- Ta2MoPd (P4/mmm): HISS density of states within about 0.4 eV of the Fermi energy 0.616 states/eV per atom